Simulation summary

compound, space group, case, method, E_vac − E_CBM [eV]
α-quartz beryllium fluoride, "P3_121, No. 152", "(0001)-oriented surface, 8.7 Å thick film", DFT-PBEsol, 2.64
In3P2As, "P3m1, No. 156", "(11-20)-oriented surface, 4.2 Å thick film", DFT (LDA), 3.87
In2AlAs2Sb, "Imm2, No. 44", "(1 0 0)-oriented surface, 8.5 Å thick film", WC, 3.79
SiSn, P-6m2, "(0001) surface, 14.1 Å film, hydrogen-capped", DFT-PBE, 4.22